Calculated properties

formula, space group, method, average bond length from Nb to its 6 closest atoms [Å]
LuNbO4, P2/c, r²SCAN, 2.035